Ba2SnPbO6 (space group C2/m), +2% uniaxial strain along [100] | DFT-PBEsol | lowest optical phonon at the zone centre (negative if imaginary) 33.58 cm⁻¹
tetragonal NaLiCuPS4 (space group #82), +1.6% biaxial strain in the (001) plane | DFT-HSE06 | calculated band gap 3.1 eV
YMnRuP2 (space group I-4m2) | HISS | volume 15 Å³/atom
rhombohedral BaIrGe2 (space group #166) | DFT-PBEsol | energy of formation -0.6 eV/atom
tetragonal Al2CO (space group #122) | DFT-r2SCAN | volume 11 Å³/atom
3R delafossite YCuO2, +0.8% biaxial strain in the (0001) plane | DFT-PBEsol | lowest optical phonon at the zone centre (negative if imaginary) 122.8 cm⁻¹ | lattice thermal conductivity across the c axis at 300 K 15.39 W/(m K)
cubic ordered Mg0.75Zn0.25S (space group #215) | r²SCAN+D3(BJ)-ATM | calculated band gap 3.6 eV
tetragonal MgIn2S4 (space group #111) | BLYP | bulk modulus 32 GPa
TiZr3Mo2C3 (space group P3m1) | MACE-MPA-0 (machine-learned potential) (remark: without LO-TO splitting) | top optical phonon 464 cm-1
trigonal InGaSeTe (space group #156), -1% biaxial strain in the (0001) plane | MACE-MPA-0+D3(BJ) (machine-learned potential) | volume 29 Å³/atom
hexagonal ordered Si0.5Sn0.5 (space group #187), +1.6% biaxial strain in the (0001) plane | SOGGA11 | calculated band gap 0.0 eV
Cs3KAg2Sb2 (space group Pm) | DFT-r2SCAN | hole mass (harmonic mean over directions) 1.830 m_e | highest zone-centre vibration of the computed cell 188.0 cm⁻¹ | energy of mixing from K2AgSb and Cs2AgSb in the Cmcm structure 10.31 meV/atom
tetragonal Ta2NbPt (space group #123) | DFT-PBEsol | elastic Debye temperature 274.7 K
tetragonal TbSCl (space group #129) | DFT-r2SCAN | net moment 2.0 μB/atom
cubic ordered Mg0.75Zn0.25Te (space group #215), +4.5% biaxial strain in the (111) plane | DFT-r2SCAN | lattice constant a 6.507 Å | density 3.925 g/cm³ | mean distance to the nearest neighbour 2.749 Å | shortest distance from Te to its first shell of neighbours 2.675 Å | longest distance from Te to its first shell of neighbours 2.869 Å | strain normal to the (111) plane -3.218 %
BN (space group F-43m), +2.4% uniaxial strain along [111] | DFT-HSE06 | calculated band gap 5.7 eV; vs observed: unstrained BN (zincblende, F-43m): band gap = 6.4 eV (300 K)
monoclinic KNaZn3O4 (space group #8) | DFT-HSE06 | calculated band gap 2.9 eV
Al3AsSb2 (space group P3m1), at 1 GPa | DFT-HSE06 | calculated smallest direct gap 1.153 eV
rhombohedral Sn7S5Se2 (space group #166) | DFT (LDA) (remark: doubtful: it includes the strain energy of another functional's geometry) | energy of formation -0.5 eV/atom
cubic NiTaF6 (space group #225) | DFT-r2SCAN | density 4.568 g/cm³ | mean distance to the nearest neighbour 1.961 Å | lattice constant a 8.012 Å | mean distance from the Ni site to its 6 nearest neighbours 2.059 Å
tetragonal Y6Pd2LiAg3 (space group #107) | MACE-MPA-0 (machine-learned potential) | volume 24 Å³/atom
monoclinic LuBiO4 (space group #15) | DFT-PBEsol (remark: doubtful: two programs disagree under PBEsol) | hole mass (harmonic mean over directions) 2.498 m_e
orthorhombic MgY3N (space group #47) | HSE12s (remark: without LO-TO splitting) | top optical phonon 368 cm-1
orthorhombic SnCdSe2 (space group #59), on the lattice of SnZnSe2 | DFT-r2SCAN | density of states within about 0.2 eV of the Fermi level 0.024 states/eV per atom